{"compound": "reaction HCOOH* → HCO* + OH* on Ru(0001) precovered with 1.9 (MeCp) per nm²", "system": "cell cross-section 1.59 nm^2", "method": "rev-vdW-DF2", "remark": "this method missed its lab check on clean surfaces' barriers; any barrier to entering the layer is left out", "energy of the transition state relative to the gas-phase reactant [eV]": -0.51}
{"compound": "amorphous oxide of In and Zn in the atomic ratio 1:2", "system": "O atom (bonded to 1 In and 3 Zn; 3.64 Å from the defect) at interstitial H (charge -1; as H on metal; nearest metals Zn at 1.8 Å, In at 2.0 Å, In at 2.1 Å, Zn at 2.9 Å and Zn at 2.9 Å)", "method": "LAK on r2SCAN geometries", "remark": "such values missed their lab check; a learned potential made the glass; usually not the lowest form at this charge; includes a lasting rearrangement of the glass; the sign means little, as η is near 1", "quadrupole coupling C_Q of ¹⁷O [MHz]": -2.09}
{"compound": "clean Mo(110) surface", "system": "C atom (bonded to H, 2 C and Ru, and to Mo of the surface) of intact adsorbed Ru(EtCp)2, adsorbate coverage of 0.89 per nm²", "method": "PBEsol ΔSCF on r2SCAN+rVV10 geometries", "remark": "its lab check passed, but had no case like this; partly dissociated, with a bond stretched by over 18%", "core-level C 1s binding energy (from the Fermi level, calibrated to one measured line) [eV]": 284.38}
{"compound": "shorted FeCAP made of (001)-oriented Pca21 Hf0.5Zr0.5O2 and (100)-oriented, oxygen-terminated IrO2 electrodes", "system": "8 cation planes thick, ordered alloy, rutile IrO2 strained to fit the film, abrupt single-domain model, polarization counted from cubic fluorite, with 1/2 O added and 1/2 H added for each outermost cation at its top interface, polarized away from the top interface", "method": "PBEsol on r2SCAN+rVV10 geometries", "remark": "not checked against measurements; the reference film became distorted at an interface; includes any change in the interface's reconstruction", "energy change from the stoichiometric interface (relative to O2 and H2 at 0 K, uncorrected) [eV per OH added]": -0.85}
{"compound": "an O vacancy with added H and F near the interface of amorphous HfO2 on amorphous InGaZnO4", "system": "5.7 Å into the amorphous HfO2 from interface 1", "method": "HSE06", "remark": "one site in one model; shallow levels aren't counted", "stable charge across the gap of amorphous InGaZnO4 [e]": 2}
{"compound": "amorphous InGaZnO4 surface with 6.9 OH groups per nm²", "system": "band of the wag of SiH2 bonded to two O (mixed with the antisymmetric Si-O stretch of O bonded to Ga and Si; one mode per cell) at the reacting site after the step O-H* + O-SiH2(NEt2)* → (O)2SiH2* + HNEt2 (earlier: SiH2(NEt2)2 binds at O-H and loses NEt2 as HNEt2), supercell cross-section 1.2 nm²", "method": "GGA-PBEsol", "remark": "not checked against measurements; one small patch, and a learned potential made the glass; the product may have lower forms; rough, from few k-points", "infrared intensity (per cell, summed over both in-plane directions) [km/mol]": 320}
{"compound": "amorphous oxide of In and Zn in the atomic ratio 2:1", "system": "O atom (bonded to 3 In and 1 Zn at 2.07 to 2.20 Å), defect-free, melt-quenched sample 8", "method": "HSE06 on r2SCAN geometries", "remark": "such values missed their lab check; a learned potential made the glass", "quadrupole coupling C_Q of ¹⁷O [MHz]": 3.45}
{"compound": "interstitial C near the interface of HfO2/SiO2 on Si(001) (model 2)", "system": "0.1 Å into the amorphous SiO2 from interface 3, the second interface of SiO2 with HfO2, bonded to 2 O + 1 Si at charge +2, bonded to 1 Hf + 1 O + 1 Si at charge -1", "method": "TASK", "remark": "one site in one model; includes a wider rearrangement of the stack; not converged with the cell's size; the same calculation in HSE06 missed its lab check", "effective correlation energy U (charge +1) [eV]": -0.71, "effective correlation energy U (charge 0) [eV]": 0.99}